Computed values

Cu3In2AlO6 in C2/m, -1% uniaxial strain along [100]
functional: DFT (PBEsol)
longest distance from O to its first shell of neighbours: 2.177 Å
mean transverse strain: 0.396 %